Q: What does r2SCAN give for Ge2Ni2U in I4/mmm (remark: doubtful)?
A: The heat of formation is -0.5 eV/atom.

Task: estimate the PBEsol result for Ir2MgSi2 in Pmmn.
Answer: heat of formation -0.6 eV/atom